{"compound": "Si-Si bond cleavage in Si(OH)₃-SiH₃ (a cluster model of silicon) by HF₂⁻ in aqueous solution", "system": "3 additional explicit water molecules, 1 M etchant, associative mechanism", "method": "ωB97M-V/C-PCM//B3LYP-D4", "remark": "this method missed its lab check; the change with temperature is unreliable", "log10 of the reaction rate per bond in 1/s from the Eyring equation at 80 °C with 1 M etchant": 4.0}
{"compound": "amorphous mixed oxide of indium, gallium and zinc in the atomic proportions 1:2:1", "system": "metal with a share of the trapped electrons at interstitial H (charge -1; with two electrons trapped on metals)", "method": "LAK ΔSCF on r2SCAN geometries", "remark": "not checked against measurements; a learned potential made the glass; without the cell's charged background, about 0.2 eV higher per unit of positive charge; some sites may ionize in a larger cell; most sites include a lasting rearrangement of the glass; most sites are probably less stable than at charge +1", "mean Ga 2p core-level binding-energy shift over 8 Ga sites (relative to the Ga mean in the defect-free film) [eV]": -0.58, "min. ΔBE(Ga 2p) (8 Ga sites, vs. mean Ga BE of the defect-free film) [eV]": -1.00, "Ga 2p chemical shift with respect to the average Ga 2p binding energy in the defect-free film, highest of 8 sites where that atom is gallium [eV]": -0.15, "mean In 3d core-level binding-energy shift over 14 In sites (relative to the In mean in the defect-free film) [eV]": -0.45, "min. ΔBE(In 3d) (14 In sites, vs. mean In BE of the defect-free film) [eV]": -0.93, "In 3d chemical shift with respect to the average In 3d binding energy in the defect-free film, highest of 14 sites where that atom is indium [eV]": 0.08}
{"compound": "clean Mo(110)", "system": "F atom (bonded to H, and to Mo of the surface) of intact adsorbed HF, θ = 0.89 nm⁻²", "method": "RPBE ΔSCF on r2SCAN+rVV10 geometries", "remark": "not checked against measurements; at best metastable, as a reacted form is lower", "F 1s core-level shift (CLS) from F bound to H in gas-phase HF after conversion to the vacuum scale by adding the adsorbate-free surface's work function [eV]": -3.83}
{"compound": "gas-phase reaction BH3 → BH + H2", "method": "ωB97M(2)//PBE0-D3(BJ)", "remark": "not checked against measurements", "reaction enthalpy at 298 K [kJ/mol]": 358.5}
{"compound": "4H-SiC", "space_group": "P63mc", "system": "Be on Si's site next to interstitial O, 4H polytype, charge -2, Cs symmetry, atom: the defect's Be, with 1 O and 3 C as neighbours", "method": "DFT-r2SCAN", "highest single-atom vibrational wavenumber with all other atoms frozen [cm^-1]": 819, "Einstein-oscillator wavenumber ν̃_E for one atom vibrating along its second-stiffest axis in an otherwise rigid lattice [cm^-1]": 567, "Einstein wavenumber along the softest principal axis (all other atoms fixed) [cm^-1]": 554}
{"compound": "clean W(110)", "system": "inhibitor layer of pyrrole (bound by pyrrole → C4H4N* + ½ H2), inhibitor coverage 0.7 nm⁻² (molecules), 1.48 nm² cell", "method": "r2SCAN+rVV10", "average C-W distance in the surface bonds [Å]": 2.37, "average N-W distance in the surface bonds [Å]": 2.13, "mean net Bader charge of the largest adsorbed fragment per molecule [e]": -1.15, "change in surface dipole moment per simulation cell from the uninhibited surface (positive when its positive end faces outward) [e Å]": 0.54}
{"compound": "isolated neutral He–Co atom pair", "system": "spin treatment: unrestricted, state: lowest found", "method": "scalar-relativistic r2SCAN", "net number of unpaired spins at a separation of 0.6 Å": 1, "net number of unpaired spins at a separation of 0.7 Å": 1, "net number of unpaired spins at a separation of 0.8 Å": 1, "net number of unpaired spins at a separation of 0.9 Å": 1, "net number of unpaired spins at a separation of 1 Å": 1, "net number of unpaired spins at a separation of 1.4 Å": 3}
{"compound": "AlN(101̄0) surface passivated with one fluorine atom on every top-layer aluminum and one hydrogen atom on every top-layer nitrogen", "system": "etch step *AlF + HCl(g) → *AlF-Cl + H (on 1 N) (HCl splitting its H-Cl bond), computational cell spanning 0.93 nm² in the surface plane", "method": "transition-state theory on HSE06-D3(BJ)//r2SCAN+rVV10", "remark": "not checked against measurements; a higher saddle may lie on the way", "log10 of the elementary-step rate per free surface site in s⁻¹ from the gas at p = 1 Torr and T = 25 °C": -27.7, "log10 of the elementary-step rate per free surface site in s⁻¹ from the gas at p = 1 Torr and T = 250 °C": -15.0, "log10 of the elementary-step rate per free surface site in s⁻¹ from the gas at p = 1 Torr and T = 600 °C": -8.1, "decadic logarithm of the barrier-crossing rate constant in s⁻¹ from the adsorbed state at 25 °C": -25.3, "decadic logarithm of the barrier-crossing rate constant in s⁻¹ from the adsorbed state at 250 °C": -9.7, "decadic logarithm of the barrier-crossing rate constant in s⁻¹ from the adsorbed state at 600 °C": -1.4}